Formula  Symmetry  Method  Remark  Result
AlNi₄Mg₃La₁₆  R3m, #160  r²SCAN  -  plasma frequency 1.31 eV; √⟨v_F²⟩ 1.37 ×10⁵ m/s; ρλ 42.8 ×10⁻¹⁶ Ω m²; minimum plasma frequency 1.28 eV; maximum plasma frequency 1.33 eV; ρ0λ along the best axis 41.6 ×10⁻¹⁶ Ω m²
Ag₄ScY  Cmmm, #65  r²SCAN  -  λ_dip (reflectance) 400 nm; reflectance R(λ_dip) 37 %
MoPaCeO₆  P3̄1c, #163  r2SCAN+U  -  mean atomic volume 14.4 Å³/atom
FeTa  R3̄m, #166  r²SCAN  -  density of states at the Fermi energy including spin-orbit interaction 0.78 per eV per atom; atomization energy per atom with SOC 6.16 eV/atom
InPbKBr₆  P3̄1c, #163  r2SCAN+rVV10 shifted to the HSE06 gap  -  index of refraction at 589 nm for light polarized perpendicular to the c-axis 2.00; index of refraction for c-polarized light (589 nm) 1.95
GaMnSrP  P4/nmm, #129  r2SCAN+rVV10  -  plasma frequency 4.78 eV; √⟨v_F²⟩ 6.44 ×10⁵ m/s; ρλ 19.2 ×10⁻¹⁶ Ω m²; minimum plasma frequency 0.67 eV; maximum plasma frequency 5.83 eV; ρ0λ along the best axis 13.3 ×10⁻¹⁶ Ω m²
ZnIr₈  I4/mmm, #139  r²SCAN  -  E_form 0.03 eV/atom
MnZr₆Te₂  P6̄2m, #189  r²SCAN  -  L* (CIELAB colour) 79; CIELAB red-green coordinate a* 0.00; CIELAB b* 5; chroma C* 5
V15Cr  Cmmm  r²SCAN  -  nearest-neighbour bond length d(V–Cr) 2.49 angstrom; V–V nearest-neighbor distance 2.53 angstrom
copper niobate  P1̄, #2  r2SCAN+U  -  3d orbital population per Cu atom (occupied states) 9.2; centroid of the occupied Cu 3d PDOS (E_VBM = 0) -3.11 eV; 4d orbital population per Nb atom (occupied states) 2.5; centroid of the occupied Nb 4d PDOS (E_VBM = 0) -3.76 eV; 2p orbital population per O atom (occupied states) 4.9; centroid of the occupied O 2p PDOS (E_VBM = 0) -2.58 eV
calcium dihydrogen phosphate  P1̄, #2  r²SCAN  -  band gap pressure coefficient 134 meV/GPa; calculated dE_g/d ln V -2.58 eV; calculated volume deformation potential of the minimum direct band gap -2.54 eV; bulk modulus (K) 19.3 GPa
ZnMgRb₂Cl₆  R3̄m, #166  r2SCAN+rVV10  -  electron effective mass in the ab plane 0.42 m_e; me* along c 1.8 m_e
Ti₂ScBa₃O₉  P3̄m1, #164  r²SCAN  metallic, and in good metals electrons carry most of the heat  ratio of bulk modulus to shear modulus 1.70; P-wave velocity VP 6.83 km/s; shear wave velocity 3.92 km/s; Debye sound velocity vD 4.35 km/s; Debye temperature θD 546 K; minimum lattice thermal conductivity 1.4 W/m·K
RhTlCl₆  C2, #5  r2SCAN+rVV10  -  electron effective mass me* at 17° from the (001) normal 1.3 m_e; electron effective mass at 17° from the a axis 1.9 m_e; electron effective mass along [010] 4.1 m_e
Eu3Bi4S9  Pnma  r2SCAN+rVV10  -  nearest-neighbour bond length d(Bi–S) 2.52 angstrom; nearest-neighbour bond length d(Eu–S) 3.00 angstrom
Cs3KCu2Cl6  P-3m1  r2SCAN+rVV10 shifted to the HSE06 gap  -  direct absorption onset at α = 1 μm⁻¹ 4.89 eV; calculated absorption threshold measured from the band-gap energy 1.17 eV; direct absorption onset at α = 10 μm⁻¹ 5.62 eV; direct optical absorption coefficient α at λ = 589 nm 0.00 per μm; ideal solar cell efficiency for a 0.5 μm thick absorber with direct absorption only 0.2 %